First-principles data

tetragonal PbTiO3 in P4mm, Zr on Pb's site; hybrid DFT (HSE06) (remark: less sure for a partly filled d or f shell; the host's gap is unsure); (2+/+) charge transition level above the VBM 2.71 eV; (2+/+) charge transition level below the CBM 0.44 eV
4H-carborundum, B substitutional on C, on the quasi-cubic site of C, net spin 2 μB at charge +1 and 1 μB at charge 0; DFT (r2SCAN) (remark: one charge would lose its carrier to a band; this method missed its lab check); (+/0) charge transition level above the VBM -0.09 eV; (+/0) charge transition level below the CBM 2.70 eV
indium gallium zinc oxide (InGaZnO4) in P2/m, missing In atom, with its cations ordered, on the In site with 6 O neighbours at a mean 2.19 Å, net spin 1 μB at charge -2 and 0 μB at charge -3; DD-r²SCAN; (2-/3-) charge transition level above the VBM 2.15 eV; (2-/3-) charge transition level below the CBM 1.93 eV
3R-MoS2 in R3m, C on Mo's site; G0W0 from r²SCAN + r²SCAN+rVV10 relaxation energies (remark: not converged with the cell's size; not checked against measurements); (0/-) charge transition level above the VBM 0.51 eV; (-/2-) charge transition level above the VBM 1.09 eV
zirconium occupying one nitrogen site in a single layer of β-ZrNCl in vacuum; r²SCAN+rVV10 (remark: the same atoms are lower as another defect; such values missed their lab check); (2+/+) charge transition level above the VBM 1.00 eV; (2+/+) charge transition level below the CBM 1.19 eV; vacuum-aligned ε(+2/+1) -5.95 eV
Al interstitial within a freestanding 2H-WSe2 monolayer; dielectric-dependent range-separated hybrid r²SCAN (remark: the same atoms are lower as another defect; such values missed their lab check); (+/0) charge transition level above the VBM 0.64 eV; (+/0) charge transition level below the CBM 1.94 eV; vacuum-aligned ε(+1/0) -5.13 eV; (0/-) charge transition level above the VBM 1.53 eV; (0/-) charge transition level below the CBM 1.04 eV; vacuum-aligned ε(0/-1) -4.23 eV
oxygen interstitial defect in amorphous In-Ga-Zn oxide of metal composition In:Ga:Zn = 4:1:1, at a site where it rests at charge 0 as a peroxide ion, with O bonded to In at 2.10 Å, In at 2.37 Å, and O bonded to In at 2.23 Å, In at 2.28 Å; DFT (r2SCAN) (remark: a learned potential made the glass; not checked against measurements, and a related check on crystals missed; one site in one model); (0/2-) charge transition level above the VBM 0.40 eV
an adatom of Al on free-standing monolayer 1T-ZrSe2; r²SCAN+rVV10 with spin–orbit coupling (remark: a shallow level, mostly set by the cell's size; depends on the cell's size; such values missed their lab check); (+/0) charge transition level above the VBM 0.51 eV; (+/0) charge transition level below the CBM 0.18 eV; vacuum-aligned ε(+1/0) -5.32 eV
rhombohedral yttrium oxide fluoride, S substitutional on O; DD-RSH-CAM (remark: a charge may not be stable; the carriers may be the host's own; the host's gap may be too wide); (0/-) charge transition level above the VBM 7.32 eV; (0/-) charge transition level below the CBM 1.21 eV; (-/2-) charge transition level above the VBM 7.47 eV; (-/2-) charge transition level below the CBM 1.05 eV
wurtzite zinc monoxide in P63mc, missing Zn atom neighboring a Cu substitutional on Zn, in its lowest form at each charge; DD-r²SCAN (remark: not checked against measurements); (0/-) charge transition level above the VBM 1.27 eV; pressure coefficient of the (0/-1) charge transition level with respect to the valence band edge -13 meV/GPa; pressure coefficient of the (0/-1) transition level relative to the conduction band, as depth below the CBM 29 meV/GPa
rhombohedral BaTiO3 in R3m, interstitial F; DD-RSH-CAM (remark: a lower state may be missing; this method missed its lab check); (+/-) charge transition level above the VBM 3.48 eV; (+/-) charge transition level below the CBM 1.82 eV
oxygen adatom on free-standing single-layer 1T-HfSe2; r²SCAN+rVV10 (remark: the same atoms are lower as another defect; such values missed their lab check); (0/2-) charge transition level above the VBM 1.23 eV; (0/2-) charge transition level below the CBM -0.28 eV; vacuum-aligned ε(0/-2) -4.67 eV
rhombohedral Sb2Te3 in R-3m, P on Te's site, on the 6c site with 3 Sb neighbours at a mean 3.00 Å; r²SCAN+rVV10 with HSE06 band edges + a hydrogenic model with r²SCAN's band mass (remark: an unsure finite-size correction; spin-orbit coupling matters here, and is left out; this method missed its lab check); (0/-) charge transition level above the VBM 0.00 eV; (0/-) charge transition level below the CBM 0.43 eV
ceria (CeO2) in Fm-3m, Ba on Ce's site; r²SCAN with HSE06 band edges (remark: r2SCAN misplaces the host's 4f levels; the host's gap may be too narrow; the carriers probably lie mostly on the host's atoms); (2+/0) charge transition level above the VBM 0.93 eV; (2+/0) charge transition level below the CBM 2.70 eV; (0/2-) charge transition level above the VBM 1.10 eV; (0/2-) charge transition level below the CBM 2.53 eV
α-Al2O3 in R-3c, Os on Al's site, net spin 1 μB at charge -2 and 0 μB at charge -3; DD-r²SCAN (remark: one charge is never the lowest (negative U)); (2-/3-) charge transition level above the VBM 8.46 eV; (2-/3-) charge transition level below the CBM 1.69 eV
h-boron nitride in P63/mmc, Mo at an interstitial site; r²SCAN+rVV10 with HSE06 band edges (remark: a lower state may be missing; less sure for a partly filled d or f shell; an unsure finite-size correction; the host's gap may be too narrow); (2+/+) charge transition level above the VBM 1.13 eV; (2+/+) charge transition level below the CBM 4.38 eV
bixbyite scandium(III) oxide, C substitutional on Sc, on the 24d site with 6 O neighbours at a mean 2.12 Å; DD-RSH-CAM (remark: the host's gap may be too wide; this method missed its lab check); (+/-) charge transition level above the VBM 4.82 eV; (+/-) charge transition level below the CBM 2.46 eV
monoclinic hafnium dioxide in P21/c, Rh at an interstitial site, net spin 1 μB at charge 0 and 0 μB at charge -1; DD-r²SCAN (remark: one charge is never the lowest (negative U)); (0/-) charge transition level above the VBM 4.66 eV; (0/-) charge transition level below the CBM 1.92 eV
wurtzite aluminium nitride in P63mc, missing N atom neighboring a Ge substitutional on Al, in its lowest form at each charge; DD-r²SCAN (remark: not checked against measurements); (2+/+) charge transition level above the VBM 3.47 eV; pressure coefficient of the (+2/+1) charge transition level with respect to the valence band edge -6 meV/GPa; pressure coefficient of the (+2/+1) transition level relative to the conduction band, as depth below the CBM 50 meV/GPa
beta-gallia in C2/m, missing O atom neighboring a missing O atom, in its lowest form at each charge; DFT (r2SCAN) (remark: its two charges lie on unlike sites or axes; not checked against measurements); (2+/0) charge transition level above the VBM 2.02 eV; pressure coefficient of the (+2/0) charge transition level with respect to the valence band edge -15 meV/GPa; pressure coefficient of the (+2/0) transition level relative to the conduction band, as depth below the CBM 60 meV/GPa
α-germanium(II) selenide in Pnma, Ru substitutional on Ge; DD-RSH-CAM (remark: less sure for a partly filled d or f shell; a charge may not be stable); (0/-) charge transition level above the VBM 1.00 eV; (0/-) charge transition level below the CBM 0.30 eV; (-/2-) charge transition level above the VBM 1.13 eV; (-/2-) charge transition level below the CBM 0.16 eV
alpha-quartz SiO2 in P3221, Mg on Si's site, net spin 0 μB at charge 0 and 1 μB at charge -1; hybrid DFT (HSE06) (remark: it has rearranged away from the named sites); (0/-) charge transition level above the VBM 2.15 eV; (0/-) charge transition level below the CBM 5.68 eV
HfSiO4 in I41/amd, interstitial B; r²SCAN with HSE06 band edges (remark: a lower state may be missing; a charge may not be stable; the host's gap may be too narrow); (-/2-) charge transition level above the VBM 5.82 eV; (-/2-) charge transition level below the CBM 1.43 eV; (2-/3-) charge transition level above the VBM 5.86 eV; (2-/3-) charge transition level below the CBM 1.38 eV
Br_S point defect in suspended monolayer 1T-ZrS2; dielectric-dependent range-separated hybrid r²SCAN (remark: a shallow level, mostly set by the cell's size; depends on the cell's size; such values missed their lab check); (+/0) charge transition level above the VBM 2.20 eV; (+/0) charge transition level below the CBM 0.65 eV; vacuum-aligned ε(+1/0) -5.30 eV